Calculated properties

Compound & Symmetry & Functional & Formation energy [eV/atom] \\
\hline
W5O12F6 & P1 & r²SCAN+rVV10 & -2.5 \\
titanium phosphide (Ti$_{4}$P$_{3}$) & I$\bar{4}$3d & r2SCAN & -1.2 \\
CdZnP4 & P41 & r²SCAN+rVV10 & -0.2 \\
LiY3Pd2 & Fd-3m & r2SCAN & -0.5 \\
terbium nickel oxide (Tb$_{2}$Ni$_{2}$O$_{7}$) & Fd$\bar{3}$m & r2SCAN & -2.3 \\
magnesium titanium sulfide (MgTiS$_{2}$) & P6$_{3}$/mmc & r2SCAN & -1.5 \\
Ce$_{3}$C$_{2}$N & P$\bar{3}$m1 & r2SCAN & -0.7 \\
cesium rhodium silicide (CsRh$_{8}$Si$_{8}$) & P4/m & r2SCAN & -0.4 \\
TlBa$_{4}$InTa$_{2}$O$_{12}$ & R$\bar{3}$ & r2SCAN & -2.8 \\
Fe-Co-Ga compound Fe$_{7}$Co$_{4}$Ga & P4/mmm & r2SCAN & -0.1 \\
scandium indium sulfide (Sc$_{3}$InS$_{6}$) & R3 & r2SCAN & -1.8 \\
Cd$_{6}$Zn(SH)S$_{6}$Cl & Pm & r²SCAN+rVV10 & -0.8 \\
Cs2W2O7 & P-1 & r²SCAN+U+rVV10 & -2.3 \\
TiTaP2 & R-3m & r2SCAN & -0.8 \\
Co$_{2}$Ga$_{2}$GeSb & R3m & r2SCAN & 0.0 \\
metallic rhodium (Rh) & R3m & r2SCAN & 0.1 \\
SrCdB$_{2}$O$_{5}$ & C2/c & PBE0 & -2.4 \\
Li$_{4}$Ba$_{6}$Mg$_{2}$NF$_{17}$ & Cmmm & r2SCAN & -3.6 \\
lithium nickel hydride (Li$_{2}$Ni$_{5}$H$_{3}$) & I4/mmm & r2SCAN & -0.1 \\
Ta2Nb2C3As & P63/mmc & r2SCAN & -0.7 \\
aluminum silicide (Al$_{8}$Si) & I4/mmm & r2SCAN & 0.1 \\
CsSrMnCrN$_{4}$ & Pbcm & PBEsol & -0.7 \\
Ni-Ag-Cd-In compound Ni$_{6}$Ag$_{3}$Cd$_{2}$In$_{13}$ & P3m1 & r2SCAN & -0.1 \\
Zr$_{4}$N$_{5}$Te & P$\bar{3}$m1 & PBEsol & -1.5 \\